Computed values

Within rev-vdW-DF2, the surface reaction NH2NH_ads → NH2_ads + NH_ads over Rh(211) is found to have a N–N distance at the transition state (breaking bond) of 2.06 Å, a magnitude of the imaginary frequency at the transition state in the rigid-slab approximation of 329 cm-1, a transition-state net Bader charge of the adsorbate of -0.46 e and a ZPE correction to the forward barrier of -0.13 eV.